{"compound": "titanium tantalum niobium carbide (TiTa2Nb3C3)", "space_group": "R3, No. 146", "system": "Zr_{Ti} defect, substituted fraction x = 1/4", "method": "r2SCAN meta-GGA", "lattice constant a [Å]": 5.404, "lattice constant c [Å]": 14.92, "mean distance from the doped site to its 3 nearest neighbours [Å]": 2.276, "change in volume per atom [%]": 1.110}
{"compound": "Ru2PtAl3 intermetallic", "space_group": "Cmmm, No. 65", "method": "DFT (PBEsol)", "remark": "without LO-TO splitting", "highest zone-center phonon [cm⁻¹]": 353}
{"compound": "Sr3Al2As4", "space_group": "C2/c", "method": "DFT-LDA", "calculated widest gap near the Fermi level [eV]": 1.091, "calculated gap between filled and empty levels [eV]": 1.091}
{"compound": "ytterbium silver silicide (YbAg2Si2)", "space_group": "I4/mmm, No. 139", "system": "(100) slab, thickness t = 6.2 Å", "method": "HSE06 hybrid DFT", "remark": "doubtful: it includes the strain energy of another functional's geometry", "surface energy [J/m²]": 1.17}
{"compound": "sodium ferrite", "space_group": "Pc, No. 7", "system": "Co_{Fe} defect, substituted fraction x = 1/8", "method": "r2SCAN meta-GGA", "net spin moment of the cell [μB]": 1, "largest spin moment on one atom [μB]": 3.671}
{"compound": "LaAlGeO5", "space_group": "C2/c", "system": "neutral La vacancy, 32-atom cell", "method": "DFT (PBEsol)", "net spin moment of the cell [μB]": 3, "largest spin moment on one atom [μB]": 0.617}
{"compound": "CoV intermetallic", "space_group": "Pm-3m, No. 221", "system": "Mn_{Co} defect, substituted fraction x = 1/16", "method": "DFT (PBEsol)", "density of states within about 0.4 eV of the Fermi level [states/eV per atom]": 1.186, "spin polarisation near the Fermi level [%]": 41.77, "net spin moment of the cell [μB]": 27.49, "largest spin moment on one atom [μB]": 1.274}
{"compound": "ZrNbSe2Te2", "space_group": "P2/m, No. 10", "method": "DFT-LDA", "density of states within about 0.4 eV of the Fermi level [states/eV per atom]": 0.558}
{"compound": "BaTiS4", "space_group": "C2/c", "system": "(110) surface, 12.7 Å film", "method": "optB86b-vdW", "electron affinity [eV]": 3.62}
{"compound": "Hf2Ti4In2C", "space_group": "I4/mmm", "system": "neutral Hf interstitial, 36-atom cell", "method": "DFT (PBEsol)", "density of states within about 0.4 eV of the Fermi level [states/eV per atom]": 0.930}
{"compound": "Hf4NbC2N3", "space_group": "I4mm, No. 107", "system": "neutral H_{i} defect, calculated in a cell of 50 atoms", "method": "MS-B86bl", "density of states within about 0.4 eV of the Fermi level [states/eV per atom]": 0.281}
{"compound": "TiFe2Co5 intermetallic", "space_group": "I4/mmm, No. 139", "system": "(100) slab, thickness t = 5.8 Å", "method": "PET-OMat-S (machine-learned potential)", "surface energy [J/m²]": 2.29}
{"compound": "scandium vanadium carbide (Sc2VC2)", "space_group": "C2/c, No. 15", "system": "(010) slab, thickness t = 19.3 Å", "method": "r2SCAN meta-GGA", "work function [eV]": 2.97}
{"compound": "Fe3Co4NiB4", "space_group": "Cm", "system": "Ru substituting for Fe (next to 4 B, 5 Co, 3 Fe and 3 Ni), 1 in 9", "method": "r2SCAN meta-GGA", "substitution energy [eV]": 0.52}
{"compound": "TaMo3Se6Te2", "space_group": "P1, No. 1", "method": "r2SCAN+D3(BJ)", "density of states within about 0.4 eV of the Fermi level [states/eV per atom]": 0.362}
{"compound": "IrGeP", "space_group": "Pmn2_1, No. 31", "system": "neutral Ge_{Ir} defect, pure-element reservoirs, 24-atom supercell", "method": "r2SCAN meta-GGA", "formation energy [eV]": 3.92}